Computed values

* TaVSb2O10 (Cm): MACE-MPA-0 (machine-learned potential) (remark: doubtful: the cell and its end members may not have kept one structure) energy of mixing from TaSbO5 and VSbO5 in the Pm structure -5.012 meV/atom
* monoclinic MnCdV2O7 (C2): PET-OMat-S (machine-learned potential) (remark: not the ground state) bulk modulus 83 GPa